Compound & Symmetry & Case & Method & Result \\
\hline
FePd$_{5}$N (iron palladium nitride) & Cmmm & - & r²SCAN & V/N 14 Å³/atom \\
Dy$_{7}$AlS$_{5}$ (dysprosium aluminum sulfide) & C2/m & - & r²SCAN & heat of formation -1.8 eV per atom \\
CaSbO$_{2}$I & Cmcm & - & r²SCAN+rVV10 & shear modulus G 29 GPa; Young's modulus 74 GPa \\
Ti$_{3}$B$_{4}$ (titanium boride) & Immm & - & r²SCAN & total magnetic moment per atom 0.0 μB per atom \\
Sc$_{5}$Se$_{2}$ (scandium selenide) & C2/c & (11-1) surface & r²SCAN & γ$_{surf}$ 1.0 J/m² \\
Pm2RhSi3 & P6/mmm & (11-21) surface & r²SCAN & γ$_{surf}$ 1.4 J/m² \\
calcium-ferrite-type CaGa$_{2}$O$_{4}$ & - & - & HSE06 & calculated E$_{g}$ 5.1 eV \\
Mg7Hf(BO3)6 & R-3 & - & the RPA on formation and cohesion (on r²SCAN's orbitals) & E$_{coh}$ (RPA) 5.89 eV per atom; formation energy from exact exchange plus RPA correlation (EXX+RPA) -2.96 eV per atom \\
Mn$_{2}$Co$_{3}$Si (manganese cobalt silicide) & Cmmm & - & PBEsol+DMFT at 600 K with a fixed double counting, paramagnetic & energy gap from paramagnetic DMFT 0.0 eV; largest instantaneous local magnetic moment along one axis from DMFT 3.66 Bohr magnetons; DMFT long-time local moment along one axis in the paramagnetic state, maximum over sites 3.48 Bohr magnetons \\
Rb2Mg3H8 & C2/m & - & r²SCAN & heat of formation -0.3 eV per atom \\
B2 MnNi & Pm-3m & (211) surface & r²SCAN & γ$_{surf}$ 2.3 J/m² \\
delafossite CuInO2 & R-3m & - & r²SCAN+rVV10 & density ρ 6.45 g/cm3; energy relative to the most stable decomposition products 35 meV atom⁻¹; cohesion energy 4.48 eV per atom \\